DFT results

| compound | space group | functional | result |
|---|---|---|---|
| Ba12Sb5P2 | C2/m | r2SCAN+rVV10 | magnetisation μ0M 0.035 T; Fermi-level spin polarization 31 % |
| Ba8CoNb6O24 | P-3m1 | r2SCAN+U | magnetisation μ0M 0.063 T |
| Sr3MgAl | Cmcm, No. 63 | DFT-r2SCAN | elastic constant C11 42.8 GPa; elastic constant C12 14.4 GPa; elastic constant C13 5.8 GPa; elastic constant C22 29.6 GPa; elastic constant C23 13.9 GPa; elastic constant C33 43.4 GPa |
| K2HoErTe4 | P2/m | r2SCAN+rVV10 | number of 5p electrons per tellurium atom in filled states 4.8; band center ε_5p − E_VBM of occupied Te states -1.80 eV |
| BaAgAsS4 | I-4 | r2SCAN+rVV10 | enthalpy of formation -0.75 eV per atom |
| NbCoCuAl | F-43m | DFT-r2SCAN | average QTAIM atomic volume of Nb 13.9 Å^3; average QTAIM atomic volume of Co 17.0 Å^3; average QTAIM atomic volume of Cu 14.8 Å^3; average QTAIM atomic volume of Al 8.0 Å^3 |
| n = 3 Ruddlesden-Popper Ca4Mn3O10 | - | r2SCAN+U | electron effective mass along a 0.35 mₑ; electron effective mass me* along the b direction 0.37 mₑ |
| La5Mg24 | I-43m, No. 217 | DFT-r2SCAN | shear modulus 15.5 GPa; Young's modulus of elasticity 40.5 GPa; transverse contraction ratio 0.31; density 2.80 g/cm³; modulus of hydrostatic compression 35.0 GPa; A^U 0.33 |
| K2(NH3)H2 | Cm, No. 8 | r2SCAN+rVV10 shifted to the HSE06 gap | index of refraction at 589 nm for light polarized 8° from the c-axis 1.58; refractive index at 589 nm nearly normal to the bc plane 1.61; refractive index along the b axis at 589 nm 1.64 |
| Cs2OsF6 | P-3m1, No. 164 | DFT-r2SCAN | Bader partial charge averaged over Cs sites 0.94 e; Bader partial charge averaged over Os sites 2.32 e; Bader partial charge averaged over F sites -0.70 e |
| MgZnPdO4 | Imma, No. 74 | DFT-r2SCAN | DOS effective mass md* of the conduction band 1.7 mₑ; effective density of states for electrons at T = 300 K 5.7e+19 cm⁻³; ΔE to next CB 0.00 eV; hole effective mass 2.2 mₑ; valence band DOS mass 2.5 mₑ; effective density of states in the valence band at 300 K 9.8e+19 cm⁻³ |
| LiFeP2O7 | C2, No. 5 | r2SCAN+U | electron effective mass me* along the b direction 34 mₑ; electron effective mass along a 39 mₑ |